Simulation summary

SrNiAs (P-6m2) by r2SCAN → resistivity times mean free path along worst axis 67.6 ×10⁻¹⁶ Ω m²
Sc2ZrZn3 (P4/mmm) by r2SCAN → resistivity times mean free path along worst axis 21.4 ×10⁻¹⁶ Ω m², spin polarisation of current -21 %
SrMn2P4 (I4/mmm) by r2SCAN → resistivity times mean free path along worst axis 88.9 ×10⁻¹⁶ Ω m²
Ca2GaGe3 (Cm) by r2SCAN → resistivity times mean free path along worst axis 26.2 ×10⁻¹⁶ Ω m²
Co3RuSb8 (P2/m) by r2SCAN → resistivity times mean free path along worst axis 180 ×10⁻¹⁶ Ω m²
AcRuIrGe2 (I-4m2) by r2SCAN → resistivity times mean free path along worst axis 26.7 ×10⁻¹⁶ Ω m²
Hf2Co3Si (P6_3/mmc) by r2SCAN → resistivity times mean free path along worst axis 21.7 ×10⁻¹⁶ Ω m²
Ti6NbIn3 (P2_1/m) by r2SCAN → resistivity times mean free path along worst axis 52.8 ×10⁻¹⁶ Ω m², spin polarisation of current 31 %
Ni6Cu5Sn (Cmmm) by r2SCAN → resistivity times mean free path along worst axis 9.75 ×10⁻¹⁶ Ω m², spin polarisation of current 6 %
Fe3CoPt4 (Pmma) by r2SCAN → resistivity times mean free path along worst axis 13.1 ×10⁻¹⁶ Ω m², spin polarisation of current 69 %
Mg8PtSi2 (C2/m) by r2SCAN → resistivity times mean free path along worst axis 36.2 ×10⁻¹⁶ Ω m²
Ni4Zn3Si (P4/mmm) by r2SCAN → resistivity times mean free path along worst axis 11.0 ×10⁻¹⁶ Ω m²
TiPt7Si2 (I4/mmm) by r2SCAN → resistivity times mean free path along worst axis 26.9 ×10⁻¹⁶ Ω m²
Hf3C2As (P63/mmc) by r2SCAN → resistivity times mean free path along worst axis 63.2 ×10⁻¹⁶ Ω m²
ScTi2Ir3 (P4/mmm) by r2SCAN → resistivity times mean free path along worst axis 17.2 ×10⁻¹⁶ Ω m²
Sr2ZnAl (Amm2) by r2SCAN → resistivity times mean free path along worst axis 48.0 ×10⁻¹⁶ Ω m²
La2Pt4ZnSi3 (P-4m2) by r2SCAN → resistivity times mean free path along worst axis 43.7 ×10⁻¹⁶ Ω m²
TiNbO4 (Cmmm) by r2SCAN+U → resistivity times mean free path along worst axis 38.4 ×10⁻¹⁶ Ω m², spin polarisation of current 92 %
BaScPd2 (P4/mmm) by r2SCAN → resistivity times mean free path along worst axis 25.0 ×10⁻¹⁶ Ω m²
Sc2MgRh3 (P-3m1) by r2SCAN → resistivity times mean free path along worst axis 16.0 ×10⁻¹⁶ Ω m²
CeHg3 (P6_3/mmc) by r2SCAN → resistivity times mean free path along worst axis 19.7 ×10⁻¹⁶ Ω m²
Hf2FeCo (P4/mmm) by r2SCAN → resistivity times mean free path along worst axis 12.4 ×10⁻¹⁶ Ω m², spin polarisation of current 56 %
Hf3SiC2 (P6_3/mmc) by r2SCAN → resistivity times mean free path along worst axis 16.5 ×10⁻¹⁶ Ω m²
V2CuSb3 (P-4m2) by r2SCAN → resistivity times mean free path along worst axis 107 ×10⁻¹⁶ Ω m², spin polarisation of current -76 %